- Ta3Pd (Cmmm): r2SCAN cell parameter a 3.474 angstrom, unit cell dimension b 4.441 angstrom, lattice parameter c 8.862 angstrom, mass density 15.77 g/cm³, average nearest-neighbor distance 2.766 angstrom, minimum first-shell distance around Ta 2.749 angstrom
- tetragonal Zn3P2: r2SCAN cell parameter a 8.034 angstrom, lattice parameter c 11.32 angstrom, mass density 4.694 g/cm³, average nearest-neighbor distance 2.342 angstrom, minimum first-shell distance around Zn 2.314 angstrom, distance from Zn to its farthest first-shell neighbor 2.588 angstrom; vs lab value: a = 8.1, c = 11.45 Å (tetragonal), density 4.55 g/cm³ (tetragonal, 286 K)
- LiErS2 (R-3m): PBEsol cell parameter a 3.855 angstrom, lattice parameter c 17.92 angstrom, mass density 5.148 g/cm³, average nearest-neighbor distance 2.678 angstrom; vs lab value: a = 3.875, c = 18.63 Å (α-NaFeO2 type, X-ray diffraction)
- Hf2Pt2S3Se5 (P3m1), at 2 GPa: r2SCAN+D3(BJ) cell parameter a 3.648 angstrom, lattice parameter c 22.14 angstrom, mass density 8.058 g/cm³, average nearest-neighbor distance 2.514 angstrom, minimum first-shell distance around Pt 2.417 angstrom, distance from Pt to its farthest first-shell neighbor 2.492 angstrom
- Na4MgSi2Se6 (C2), -2% uniaxial strain along [100]: HSE06 cell parameter a 7.506 angstrom, unit cell dimension b 11.90 angstrom, lattice parameter c 7.097 angstrom, mass density 3.529 g/cm³, average nearest-neighbor distance 2.518 angstrom, minimum first-shell distance around Si 2.266 angstrom; vs lab value: unstrained Na4MgSi2Se6 (monoclinic, C2): density 3.506 g/cm³ (from X-ray cell)
- ordered Hf0.75Zr0.25O2 (P-4m2), -3% isotropic strain within the (001) plane: r2SCAN cell parameter a 3.464 angstrom, lattice parameter c 10.54 angstrom, mass density 9.912 g/cm³, average nearest-neighbor distance 2.026 angstrom, minimum first-shell distance around Zr 2.037 angstrom, distance from Zr to its farthest first-shell neighbor 2.037 angstrom
- HfSTe (P3m1): r2SCAN+D3(BJ) cell parameter a 3.791 angstrom, lattice parameter c 19.08 angstrom, mass density 7.093 g/cm³, average nearest-neighbor distance 2.650 angstrom
- Hf4ScGaN2 (P-6m2), [1-100] axis strained uniaxially by +1%: r2SCAN cell parameter a 3.244 angstrom, lattice parameter c 14.60 angstrom, mass density 10.76 g/cm³, average nearest-neighbor distance 2.435 angstrom, minimum first-shell distance around Hf 2.218 angstrom, distance from Hf to its farthest first-shell neighbor 2.287 angstrom